We ran r2SCAN+rVV10 on Zr2PON (#156) and found that its formation energy is -2.25 eV per atom. We ran r2SCAN+rVV10 on SbTe3 (#5) and found that its formation energy is -0.08 eV per atom. When K2Hg2O2(O2) (Cmmm) is calculated with G0W0 from r2SCAN, the G0W0-corrected r2SCAN minimum direct band gap is 1.64 eV and the offset of the smallest direct gap above the band gap in G0W0 starting from r2SCAN is 0.00 eV. When the zinc nickel oxide ZnNi3O4 (#164) is calculated with r2SCAN+U, the highest magnetic moment on any atom is 1.67 μB, the saturation magnetization is 0.03 T and the energy of the lowest non-ferromagnetic order relative to the ferromagnetic state is -104 meV per magnetic atom. We ran r2SCAN+rVV10 on Au2SbI (P3) and found that its V/N is 28.4 Å3/atom. When the tantalum cobalt silicide Ta6Co6Si (#166) is calculated with r²SCAN, the formation energy is -0.27 eV per atom. We ran r2SCAN+U on the magnesium palladium vanadium oxide MgPdV2O6 (#1) and found that its formation energy is -2.13 eV per atom. When V5Ni intermetallic (#65) is calculated with r²SCAN, the highest magnetic moment on any atom is 0.97 μB, the saturation magnetization is 0.11 T and the spin polarization ratio at the Fermi energy (absolute value) is 19 %.